DFT results

WCl5 + chlorinated monoclinic HfO2(-111) system with 2.3 terminal and 6.9 bridging Cl per nm², adsorbed without dissociation, 0.76/nm² by rev-vdW-DF2//r2SCAN+rVV10 (remark: not checked against measurements) -> electronic adsorption energy ΔE_ads, exothermic negative -0.54 eV
amorphous oxide with a metal composition of In:Ga:Zn = 3:2:1, Ga atom (bonded to 4 O; 2.70 Å from the defect) at interstitial H (charge -1; as a hydroxyl; nearest metals Ga at 2.3 Å, Zn at 2.6 Å, In at 2.7 Å, Ga at 2.7 Å and Ga at 3.0 Å) by HSE06 on r2SCAN geometries (remark: such values missed their lab check; a learned potential made the glass; it may ionize in a larger cell; metals trap two of the electrons, and in HSE06 such forms are almost never as stable as charge +1; the sign means little, as η is near 1) -> ⁷¹Ga quadrupolar coupling constant C_Q 14.6 MHz
trigonal YOF, As_O by r2SCAN with HSE06 band edges (remark: the host's gap may be too narrow; this method missed its lab check) -> transition level ε(+3/+1) measured from the VBM 3.00 eV, transition level ε(+3/+1) measured down from the CBM 3.64 eV
amorphous In-Zn oxide (In:Zn = 1:1), Zn atom (bonded to 4 O at 1.85 to 1.99 Å), defect-free, quenched sample 5 by r2SCAN with semicore states (remark: such values missed their lab check; a learned potential made the glass) -> ⁶⁷Zn NQCC (C_Q) -22.2 MHz
Sb-doped rutile TiO2 (4 Sb on Ti sites and 1 Ti vacancy per 12 formula units), lowest arrangement found, stress-free, space group Pmm2, the ideal rutile cell's axes a ≤ b, single domain at 0 K and fixed strain by GGA-PBEsol (remark: the same calculation in r2SCAN+rVV10 missed its lab check; the rutile cell can't hold a distortion that may lower it; the cell is polar, so this may be a frozen ferroelectric's response; its symmetry isn't settled; undoped rutile TiO2 comes out much too soft) -> εr along b between E = −1 and +1 MV/cm 95.2, ΔPb from 0 to 1 MV/cm (E ∥ b) 8.34 μC/cm², energy storage density at 1 MV/cm along b 2.98 J/cm³
BAs (F-43m) with a substitutional silicon concentration of 1.1×10²¹ cm⁻³ (3.12% of the arsenic sublattice), periodic neutral impurities, r2SCAN lattice of the undoped host, spin-orbit coupling neglected by TASK on r2SCAN geometries (remark: not checked against measurements) -> EV(doped) − EV(undoped) with the host cores aligned 0.121 eV, fraction of spectral weight preserved at the valence band edge 98 %, VBM weight on Si 2.5 %, dopant-induced CB edge shift (host-core reference) 0.065 eV, band-unfolding weight of the CBM state 99 %, Si contribution to the conduction band minimum 1.0 %
tetragonal SrTiO3 [I4/mcm], vanadium (V, which isn't a vacancy) on Ti's site, charge -1, spin 1, about C1 symmetry, nucleus: Ti with 6 O at 1.84 to 2.04 Å, 3.85 Å from the atom with the most spin by PBEsol on HSE06 geometries (remark: not checked against measurements; some of the distortion may be the host's own) -> CQ(⁴⁷Ti) -10.0 MHz
NbAl3 [I4/mmm], D022 structure, under a constant hydrostatic tension of 2 GPa, in tension along [100], other stresses relaxed, stress and strain counted from the hydrostatic state by r²SCAN -> separation of the niobium–aluminum neighbours most extended by the load at 12.5% applied tensile strain 3.071 Å
diamond cubic Si [Fd-3m], Au on Si's site next to interstitial Li, net spin 3 μB at charge +1 and 2 μB at charge 0 by HISS (remark: the spin is unsure; this method missed its lab check) -> transition level ε(+1/0) measured from the VBM 0.39 eV, transition level ε(+1/0) measured down from the CBM 1.03 eV
InGaZnO4 [P2/m, #10], N_O-W_In associate, Ga and Zn ordered in rows, charge +1, spin 1/2, on the In site with 6 O at a mean 2.19 Å and the O site with 1 Ga and 3 In at a mean 2.15 Å, about Cs symmetry, nucleus: Ga with 4 O at 1.88 to 2.08 Å and 1 N at 2.04 Å, 3.48 Å from the atom with the most spin by r2SCAN on HSE06 geometries (remark: sensitive to the k-mesh; rough, as it's sensitive to the k-mesh; the isotropic part lacks core polarization; in a test radical the isotropic part was over 25% off the all-electron value) -> ⁶⁹Ga isotropic hyperfine coupling 4.28 MHz, b(⁶⁹Ga) (axial hf term, A∥ = a + 2b) -0.52 MHz
corundum (Al2O3), C_Al-La_Al associate, charge +1, atom: C with 3 O at 1.29 to 1.30 Å and 1 La at 3.26 Å, part of the defect by PBEsol ΔSCF on r2SCAN geometries (remark: such values missed their lab check; less sure, as charge may have moved towards the hole) -> C 1s core-level shift with respect to C_Al in the +1 charge state -0.13 eV
2H-phase WS2 (P63/mmc) with 6.25% substitution of I for S (dopant density 2.3×10²¹ cm⁻³), layered bulk, neutral dopants in a periodic supercell, undoped r2SCAN+rVV10 lattice parameters, without SOC by TASK on r2SCAN+rVV10 geometries (remark: the same calculation in HSE06 missed its lab check; the sampled k-points may miss some valleys) -> optical mass of the pristine host at the same free-electron density with compensating jellium 0.634 m_e, unscreened plasma energy ħω_p of the undoped host at the same electron density in jellium 2.24 eV
H2 on Ru(10-15) with 3.0 TMM nm⁻² preadsorbed, 1.35 nm² cell, tmm: trimethylenemethane by rev-vdW-DF2 (remark: the search may have missed a lower arrangement of the layer) -> net atoms-in-molecules (AIM) charge of the adsorbate -0.07 e, adsorption-induced work function change 0.02 eV, highest harmonic vibrational frequency of the adsorbate 2190 1/cm
bare InP(110), C atom (in C2H5; bonded to 3 H and C) of the adsorbed product of the step ZnEt2 → ZnEt* + Et*, coverage 0.68 per nm² by HSE06 ΔSCF on r2SCAN+rVV10 geometries (remark: not checked against measurements; the product may have lower forms) -> core-level C 1s binding-energy shift relative to C bonded to 3 H and C in gaseous ZnEt2 -1.17 eV
polar o-phase (Pca21) Hf0.5Zr0.5O2 (001) layer between two grounded Si-terminated CoSi2 (001) contacts, 8 cation planes thick, ordered alloy, fluorite-type CoSi2 strained to fit the film, abrupt single-domain model, polarization counted from cubic fluorite, with 1/2 O removed and 1/2 F added for each outermost cation at its top interface, at the top electrode by r2SCAN+rVV10 (remark: this method missed its lab check; the electrode is strained by up to 5.1%; includes any change in the interface's bonding) -> change in electron Schottky barrier height on polarization reversal (P away from minus toward the electrode) -0.68 eV, effective electrode screening length (λ_eff) -0.052 Å
silicon vacancy close to the interface between a SiO2 overlayer and 4H-SiC(1-100), on the 4H-SiC side, 2.8 Å from interface 1, site with 4 C nearest neighbors by HSE (remark: one site in one model; this method missed its lab check) -> E(-1/-2) − EV in terms of the 4H-SiC valence band edge 2.28 eV, EC − ε(-1/-2) of 4H-SiC 0.86 eV, (-1/-2) charge transition level above the a-SiO2 VBM 4.43 eV, E_CBM(a-SiO2) − ε(-1/-2) 3.04 eV, E(-2/-3) − EV in terms of the 4H-SiC valence band edge 2.89 eV, EC − ε(-2/-3) of 4H-SiC 0.24 eV